First-principles data

Formula  Symmetry  Method  Remark  SrScPO–CaScPO mixing energy (Pmc21 endmembers as reference) [meV atom⁻¹]
SrCaSc₂P₂O₂  Pm, No. 6  PBEsol  doubtful: the cell and its end members may not have kept one structure  31.57